Computed values

When tetragonal Cu$_2$LiSbS$_4$ (space group I-42m, tetragonal) is calculated with DFT (r2SCAN), the rms displacement of Li along c at 298 K is 0.150 Å, the rms thermal displacement of Li atoms normal to the c axis at 298 K is 0.141 Å, the rms displacement of Cu along c at 298 K is 0.135 Å, the rms thermal displacement of Cu atoms normal to the c axis at 298 K is 0.135 Å, the rms displacement of Sb along c at 298 K is 0.091 Å and the rms thermal displacement of Sb atoms normal to the c axis at 298 K is 0.099 Å. When rhombohedral RhLaCa$_3$O$_6$ (space group R-3c, rhombohedral) is calculated with DFT (r2SCAN), the rms displacement of Ca along c at 298 K is 0.089 Å, the rms thermal displacement of Ca atoms normal to the c axis at 298 K is 0.092 Å, the rms displacement of La along c at 298 K is 0.061 Å, the rms thermal displacement of La atoms normal to the c axis at 298 K is 0.096 Å, the rms displacement of Rh along c at 298 K is 0.057 Å and the rms thermal displacement of Rh atoms normal to the c axis at 298 K is 0.066 Å. When stannite InZn$_2$CuS$_4$ (space group I-42m, tetragonal) is calculated with DFT (r2SCAN), the rms displacement of Cu along c at 298 K is 0.120 Å, the rms thermal displacement of Cu atoms normal to the c axis at 298 K is 0.125 Å, the rms displacement of Zn along c at 298 K is 0.106 Å, the rms thermal displacement of Zn atoms normal to the c axis at 298 K is 0.106 Å, the rms displacement of In along c at 298 K is 0.097 Å and the rms thermal displacement of In atoms normal to the c axis at 298 K is 0.099 Å. We ran r2SCAN+rVV10 on monoclinic C$_4$H$_4$BrN$_2$NaO$_3$ (space group C2/c, monoclinic) and found that its rms vibrational amplitude of O in the a direction at 298 K is 0.151 Å, its rms displacement of O along the b axis at 298 K is 0.186 Å, its rms displacement of O along c at 298 K is 0.145 Å, its rms vibrational amplitude of N in the a direction at 298 K is 0.128 Å, its rms displacement of N along the b axis at 298 K is 0.172 Å and its rms displacement of N along c at 298 K is 0.124 Å. When orthorhombic perovskite FeTbO$_3$ is calculated with r2SCAN+U, the rms vibrational amplitude of O in the a direction at 298 K is 0.073 Å, the rms displacement of O along the b axis at 298 K is 0.077 Å and the rms displacement of O along c at 298 K is 0.075 Å. We ran DFT (r2SCAN) on LiAlSe2 (space group Pna21) and found that its rms vibrational amplitude of Li in the a direction at 298 K is 0.153 Å, its rms displacement of Li along the b axis at 298 K is 0.147 Å, its rms displacement of Li along c at 298 K is 0.155 Å, its rms vibrational amplitude of Al in the a direction at 298 K is 0.104 Å, its rms displacement of Al along the b axis at 298 K is 0.106 Å and its rms displacement of Al along c at 298 K is 0.106 Å. We ran DFT (r2SCAN) on hexagonal V$_3$Ba$_5$O$_{12}$F (space group P6$_3$/m, hexagonal) and found that its rms displacement of F along c at 298 K is 0.248 Å and its rms thermal displacement of F atoms normal to the c axis at 298 K is 0.117 Å. We ran DFT (r2SCAN) on orthorhombic Al$_2$CaSe$_2$S$_2$ (space group Cccm, orthorhombic) and found that its rms vibrational amplitude of Se in the a direction at 298 K is 0.092 Å, its rms displacement of Se along the b axis at 298 K is 0.123 Å, its rms displacement of Se along c at 298 K is 0.096 Å, its rms vibrational amplitude of S in the a direction at 298 K is 0.095 Å, its rms displacement of S along the b axis at 298 K is 0.097 Å and its rms displacement of S along c at 298 K is 0.124 Å. When rhombohedral KH$_3$Cl$_4$ (space group R-3c, rhombohedral) is calculated with DFT (r2SCAN), the rms displacement of K along c at 298 K is 0.199 Å, the rms thermal displacement of K atoms normal to the c axis at 298 K is 0.233 Å, the rms displacement of H along c at 298 K is 0.255 Å, the rms thermal displacement of H atoms normal to the c axis at 298 K is 0.246 Å, the rms displacement of Cl along c at 298 K is 0.290 Å and the rms thermal displacement of Cl atoms normal to the c axis at 298 K is 0.207 Å. When orthorhombic K$_2$C$_2$O$_4$ (space group Pbam, orthorhombic) is calculated with DFT (r2SCAN), the rms vibrational amplitude of K in the a direction at 298 K is 0.132 Å, the rms displacement of K along the b axis at 298 K is 0.133 Å, the rms displacement of K along c at 298 K is 0.150 Å, the rms vibrational amplitude of C in the a direction at 298 K is 0.105 Å, the rms displacement of C along the b axis at 298 K is 0.105 Å and the rms displacement of C along c at 298 K is 0.127 Å. When tetragonal AlGaBeSe$_4$ (space group I-4, tetragonal) is calculated with DFT (r2SCAN), the rms displacement of Se along c at 298 K is 0.091 Å and the rms thermal displacement of Se atoms normal to the c axis at 298 K is 0.094 Å. When Sr2ZnSbP (space group P21/m) is calculated with r2SCAN+rVV10, the rms vibrational amplitude of Sr in the a direction at 298 K is 0.129 Å, the rms displacement of Sr along the b axis at 298 K is 0.102 Å, the rms displacement of Sr along c at 298 K is 0.108 Å, the rms vibrational amplitude of Zn in the a direction at 298 K is 0.108 Å, the rms displacement of Zn along the b axis at 298 K is 0.114 Å and the rms displacement of Zn along c at 298 K is 0.127 Å. We ran DFT (r2SCAN) on KCa(CO3)F (space group P-6m2) and found that its rms displacement of K along c at 298 K is 0.104 Å, its rms thermal displacement of K atoms normal to the c axis at 298 K is 0.129 Å, its rms displacement of Ca along c at 298 K is 0.082 Å, its rms thermal displacement of Ca atoms normal to the c axis at 298 K is 0.095 Å, its rms displacement of C along c at 298 K is 0.110 Å and its rms thermal displacement of C atoms normal to the c axis at 298 K is 0.083 Å. When monoclinic Y$_4$Te$_2$SeS$_4$ (space group C2/m, monoclinic) is calculated with r2SCAN+rVV10, the rms vibrational amplitude of Y in the a direction at 298 K is 0.087 Å, the rms displacement of Y along the b axis at 298 K is 0.090 Å, the rms displacement of Y along c at 298 K is 0.087 Å, the rms vibrational amplitude of Te in the a direction at 298 K is 0.106 Å, the rms displacement of Te along the b axis at 298 K is 0.099 Å and the rms displacement of Te along c at 298 K is 0.106 Å. When KNd2NbO6 (space group C2/m) is calculated with DFT (r2SCAN), the rms vibrational amplitude of K in the a direction at 298 K is 0.094 Å, the rms displacement of K along the b axis at 298 K is 0.104 Å, the rms displacement of K along c at 298 K is 0.115 Å, the rms vibrational amplitude of Nd in the a direction at 298 K is 0.068 Å, the rms displacement of Nd along the b axis at 298 K is 0.066 Å and the rms displacement of Nd along c at 298 K is 0.070 Å. We ran DFT (r2SCAN) on monoclinic PdK$_2$F$_4$ (space group C2/m, monoclinic) and found that its rms vibrational amplitude of K in the a direction at 298 K is 0.141 Å, its rms displacement of K along the b axis at 298 K is 0.135 Å, its rms displacement of K along c at 298 K is 0.133 Å, its rms vibrational amplitude of Pd in the a direction at 298 K is 0.121 Å, its rms displacement of Pd along the b axis at 298 K is 0.103 Å and its rms displacement of Pd along c at 298 K is 0.118 Å.